DFT results

| compound | space group | system | method | CBM depth below vacuum [eV] |
|---|---|---|---|---|
| In2Ti2O7(110) slab | C2/m, no. 12 | film 15.6 angstroms in thickness | MS-B86bl | 3.7 |
| La2CrO6(001) slab | C2/c, no. 15 | film 12.0 angstroms in thickness | PBEsol | 3.3 |
| Ba2CdBi2(100) slab | Cmc21, no. 36 | film 5.0 angstroms in thickness | HSE06 | 1.7 |
| gamma-TeO2(100) slab | - | film 10.7 angstroms in thickness | SG4 | 3.7 |
| AlBP2 | Pmn21 | (100) surface, 15.5 Å film | r2SCAN+D3(BJ) | 3.8 |
| Rb2PBr5(100) slab | I4mm, no. 107 | film 19.3 angstroms in thickness | r2SCAN | 3.4 |
| HfSn2S4Se2 | C2/m, no. 12 | two-dimensional crystal, 2L | rVV10 | 5.8 |
| MgCd2Hg2Te5 | Imm2 | (100) surface, 9.2 Å film | HSE12s | 3.9 |